Formula & Symmetry & Case & Method & Remark & Result & experimental value \\
\hline
CaH$_6$IrZn & F-43m, No. 216 & nonmagnetic calculation & r2SCAN & - & volume per atom 9.4 Å³/atom & - \\
Ba$_2$O$_2$Sr & Cmcm, No. 63 & - & r2SCAN & - & volume per atom 43.8 Å³/atom & - \\
BaBeS$_2$ & I-4m2, No. 119 & - & an independent-particle absorption spectrum (r²SCAN+rVV10, shifted to HSE06's gap) & - & birefringence (λ = 589 nm) 0.049; n(589 nm) 2.50; theoretical optical absorption edge minus bandgap 0.03 eV & - \\
RbNa2HSe2 & I4mm & - & PBE & - & D$_{calc}$ 2.97 g/cm3; E$_{hull}$ (compound itself excluded from the hull) 45 meV per atom; cohesive energy 2.58 eV/atom & - \\
B$_2$O$_6$Sn$_3$ & R-3c, No. 167 & - & r²SCAN+rVV10 & - & magnetic moment 0.00 μB/atom & - \\
Ba$_2$Cd & I4/mmm, No. 139 & - & r2SCAN & - & r2SCAN square-wire resistivity ρ (w = 8 nm, T = 300 K) 50.2 μΩ-cm & - \\
BeLi$_2$Se$_2$ & P2/m, No. 10 & - & r²SCAN+rVV10 & - & volume per atom 16.9 Å³/atom & - \\
La2YAl & P4/mmm & - & r2SCAN & - & D$_{calc}$ 5.49 g/cm3; E$_{hull}$ (compound itself excluded from the hull) 62 meV per atom; cohesive energy 4.09 eV/atom; density of states at the Fermi level 0.98 per eV per atom & - \\
Li$_2$NO$_2$P & Cmc2$_1$, No. 36 & - & r²SCAN+rVV10 & - & highest ¹⁴N NQR frequency 2.522 MHz & - \\
GeLaSc & I4/mmm, No. 139 & - & r2SCAN & - & D$_{calc}$ 5.45 g/cm3; E$_{hull}$ (compound itself excluded from the hull) -39 meV per atom; density of states at the Fermi level 0.51 per eV per atom & - \\
C$_6$IrSiSr$_2$ & P-6m2, No. 187 & - & r2SCAN & - & hyperbolic bandwidth 0.79 eV; metric chroma (C*) 17; L* colour parameter 77; CIELAB red–green component 13; b* (yellowness/blueness) 12; smallest eigenvalue of the plasma frequency tensor 0.94 eV & - \\
Ti3O & P-31m & - & PBEsol & - & Allen–Dynes logarithmic average frequency 24.5 meV; London penetration depth λ$_L$ in the clean limit 91 nm; coherence length ξ of the defect-free superconductor 152 nm; superconducting gap variation over the Fermi surface 28 %; product λ⟨ω²⟩ of EPC constant and mean square phonon frequency 396 meV² & - \\
AsNbRu & F-43m, No. 216 & - & HSE06 & - & theoretical VBM–CBM gap 1.04 eV & - \\
SiOTe & Cmc21 & - & r²SCAN+rVV10 & without LO-TO splitting & ω$_{max}$(Γ) 1067 cm-1 & - \\
C15 Al$_2$La & - & - & phonons alone in r²SCAN, at 300 K & - & mean free path of conduction electrons at 300 K with the r2SCAN meta-GGA 4.1 nm & - \\
CdInLiO$_3$ & C2/m, No. 12 & - & r²SCAN, of the electrons alone & - & refractive index 2.089; birefringence magnitude 0.081 & - \\
F$_6$SnTe & Fdd2, No. 43 & - & r2SCAN & - & magnetic moment 0.00 μB/atom & - \\
wurtzite AlN & P63mc & - & HSE06 & - & magnetic moment 0.00 μB/atom & - \\
CaGeB & P-6m2 & - & r2SCAN & - & volume per atom 16.6 Å³/atom & - \\
BiK$_2$Mg$_2$Sb$_2$ & P4/nmm, No. 129 & - & r²SCAN, from the optical spectrum & - & Drude plasma frequency 4.02 eV & - \\
Al$_{16}$Ru$_7$Sc$_6$ & Fm-3m, No. 225 & - & r2SCAN & - & D$_{calc}$ 5.01 g/cm3; E$_{hull}$ (compound itself excluded from the hull) 11 meV per atom; cohesive energy 5.05 eV/atom; density of states at the Fermi level 0.59 per eV per atom & - \\
Pd$_3$Te$_2$ & Cmcm, No. 63 & - & r2SCAN & - & hyperbolic bandwidth 0.00 eV; metric chroma (C*) 14; L* colour parameter 80; CIELAB red–green component 2; b* (yellowness/blueness) 14; smallest eigenvalue of the plasma frequency tensor 3.52 eV & - \\
C$_2$Cs$_2$N$_7$Na$_3$ & Fmmm, No. 69 & temperature: 300 & PET-MAD, anharmonic (SCPH), on a structure that the potential relaxed and DFT didn't & - & lowest static phonon frequency in the supercell at 300 K (SCPH, machine-learned potential) -55 cm-1; static-limit frequency of the lowest-lying mode that doubles the unit cell, from SCPH at 300 K with a machine-learned force field -55 cm-1; lowest static optical phonon frequency at Γ, if that mode is polar (SCPH, ML potential, 300 K) -52 cm-1; anharmonicity measure σ^A at 300 K (SCPH, MLIP) 0.26 & - \\
FeKSe$_2$ & I-4m2, No. 119 & - & HSE06 & - & theoretical direct band gap 1.79 eV & - \\
BiNaO$_3$ & Pnma, No. 62 & - & r2SCAN & - & D$_{calc}$ 7.20 g/cm3; E$_{hull}$ (compound itself excluded from the hull) 33 meV per atom; cohesive energy 3.62 eV/atom & BiNaO3 (R-3): density = 6.5 g/cm³ (given as relative density) \\
Pd$_2$Te & Fm-3m, No. 225 & - & r²SCAN, from the optical spectrum & - & Drude plasma frequency 6.18 eV & - \\
HgMgO$_2$ & R-3m, No. 166 & - & r²SCAN+rVV10 & - & D$_{calc}$ 8.12 g/cm3; E$_{hull}$ (compound itself excluded from the hull) 1 meV per atom; cohesive energy 3.80 eV/atom & - \\
Br$_2$LuNdO$_2$ & P4mm, No. 99 & - & r²SCAN+rVV10 & 4f moments left out & magnetic moment 0.00 μB/atom & - \\
HfMgZr & P-3m1, No. 164 & - & r2SCAN & - & volume per atom 23.0 Å³/atom & - \\
N$_2$Nd$_2$S$_2$Ti & I4/mmm, No. 139 & - & a learned potential, on a structure that the potential relaxed and DFT didn't & - & volume of the MLFF-optimized structure without DFT optimization 16.36 Å³/atom; MLIP formation energy (MLIP-relaxed structure, no DFT relaxation) -2.023 eV/atom; machine-learned force field energy above the hull of competing phases (MLFF-optimised geometry, not optimised by DFT) -18 meV per atom & - \\
Cs$_2$O$_6$PaTa & Fm-3m, No. 225 & - & r2SCAN & - & D$_{calc}$ 8.27 g/cm3; E$_{hull}$ (compound itself excluded from the hull) 89 meV per atom; cohesive energy 6.26 eV/atom & - \\
Cd$_3$MgNaP$_3$ & Cm, No. 8 & - & HSE06 & - & theoretical VBM–CBM gap 1.01 eV & - \\